With MACE-MPA-0 (machine-learned potential), we obtain for SbGa2Al3N6 in Cm a lowest q = 0 optical phonon frequency ν_opt (minus sign if imaginary) of 104.1 1/cm. Calculations on 2H-WSe2 (ε_biax = +3% in the (0001) plane) with PET-MAD-S 1.6+D3(BJ) (machine-learned potential) yield a lowest q = 0 optical phonon frequency ν_opt (minus sign if imaginary) of 12.95 1/cm. With r²SCAN, we obtain for CuAu-ordered Ga2SbAs in P-4m2 a lowest q = 0 optical phonon frequency ν_opt (minus sign if imaginary) of 67.29 1/cm. In the lab, unstrained KI (Fm-3m) shows an electronic permittivity of 2.7 (table mostly at 300 K) and a refractive index of 1.6581 (at 656 nm, 298 K). With GGA-PBEsol, we obtain for B2 KI (ε_biax = +1.6% in the (110) plane) a lowest q = 0 optical phonon frequency ν_opt (minus sign if imaginary) of 63.27 1/cm, a one-third of the trace of the high-frequency dielectric tensor of 3.359 and a long-wavelength refractive index n∞ averaged over polarisation directions of 1.833. With rev-vdW-DF2, we obtain for half-Heusler TiCoSb (2 GPa) a lowest q = 0 optical phonon frequency ν_opt (minus sign if imaginary) of 235.3 1/cm. With SevenNet-0 (machine-learned potential), we obtain for YGaN2 in P-4m2 a lowest q = 0 optical phonon frequency ν_opt (minus sign if imaginary) of 149.7 1/cm. With SevenNet-l3i5 (machine-learned potential), we obtain for LaAl2Ga2 in P-3m1 a lowest q = 0 optical phonon frequency ν_opt (minus sign if imaginary) of 57.20 1/cm. Calculations on a sheet of WMoSe4 with GGA-PBEsol yield a lowest q = 0 optical phonon frequency ν_opt (minus sign if imaginary) of 100.8 1/cm. Calculations on MgAl2S2Se2 in R-3m (ε_biax = -2.4% in the (0001) plane) with PBE+D3(BJ) yield a lowest q = 0 optical phonon frequency ν_opt (minus sign if imaginary) of 39.75 1/cm. With GGA-PBE, we obtain for a sheet of WPCl (+1% biaxial strain in its plane) a lowest q = 0 optical phonon frequency ν_opt (minus sign if imaginary) of 195.3 1/cm. With r²SCAN, we obtain for BaAlSi in P-6m2 (ε_biax = -0.5% in the (0001) plane) a lowest q = 0 optical phonon frequency ν_opt (minus sign if imaginary) of 116.4 1/cm. Calculations on NbW2MoS8 in P-6m2 with GFN1-xTB (tight binding) (remark: doubtful: it relaxed to a cell whose proportions differ from the given one's by over 8%) yield a lowest q = 0 optical phonon frequency ν_opt (minus sign if imaginary) of 13.22 1/cm. With PET-OMat-S (machine-learned potential), we obtain for W2PtNi in Pmmm (+0.5% biaxial strain in the (001) plane) a lowest q = 0 optical phonon frequency ν_opt (minus sign if imaginary) of 72.90 1/cm. Calculations on ZrSi5N8 in Pm with GFN1-xTB (tight binding) yield a lowest q = 0 optical phonon frequency ν_opt (minus sign if imaginary) of 64.97 1/cm. With PBE+D3(BJ), we obtain for orthorhombic SiS2 (ε_biax = +2.4% in the (001) plane) a lowest q = 0 optical phonon frequency ν_opt (minus sign if imaginary) of 70.52 1/cm, a one-third of the trace of the high-frequency dielectric tensor of 4.034 and a long-wavelength refractive index n∞ averaged over polarisation directions of 2.008. Calculations on Al4P3Sb in R3m with GFN1-xTB (tight binding) yield a lowest q = 0 optical phonon frequency ν_opt (minus sign if imaginary) of 22.06 1/cm. With PET-OMat-S (machine-learned potential), we obtain for Hg5S4Te in I-4m2 a lowest q = 0 optical phonon frequency ν_opt (minus sign if imaginary) of 11.86 1/cm. With PET-MAD-S 1.6 (machine-learned potential), we obtain for KAgB2H8 in P3m1 a lowest q = 0 optical phonon frequency ν_opt (minus sign if imaginary) of -556.1 1/cm. Calculations on WS3 in Pm-3m (+2.4% biaxial strain in the (111) plane, other dimensions held) with rev-vdW-DF2 (remark: doubtful) yield a lowest q = 0 optical phonon frequency ν_opt (minus sign if imaginary) of -52.52 1/cm. Calculations on TaNb3 in Fm-3m (on the lattice of TaW3) with PET-OMat-S (machine-learned potential) yield a lowest q = 0 optical phonon frequency ν_opt (minus sign if imaginary) of 166.7 1/cm. With GGA-PBEsol, we obtain for a sheet of InGaSe2 (+4.8% biaxial strain in its plane) a lowest q = 0 optical phonon frequency ν_opt (minus sign if imaginary) of 42.85 1/cm. With rigid-ion Morse (force field), we obtain for MgZnO2 in P4/mmm (+2% uniaxial deformation along [100], cell otherwise fixed) a lowest q = 0 optical phonon frequency ν_opt (minus sign if imaginary) of 189.0 1/cm. Calculations on SnGeO4 in Cmmm with GGA-PBE yield a lowest q = 0 optical phonon frequency ν_opt (minus sign if imaginary) of 120.3 1/cm. With DFT-LDA, we obtain for GaInAsSb in R3m a lowest q = 0 optical phonon frequency ν_opt (minus sign if imaginary) of 43.06 1/cm.